When LaIrSi (LaIrSi (ZrOS) type, P213) is measured, the band gap is 0 eV (a metal, no gap). Within r²SCAN, LaIrSi (space group #194) is found to have a calculated E<sub>g</sub> (with SOC) of 0.00 eV.